CdHgZnTe3 [P3m1, trigonal], neutral Zn antisite on the Hg site (site 1 of 2), 36-atom simulation cell, with respect to the elemental phases; r2SCAN+rVV10+SOC (remark: doubtful: it includes the strain energy of another functional's geometry); defect formation enthalpy ΔHf -0.6 eV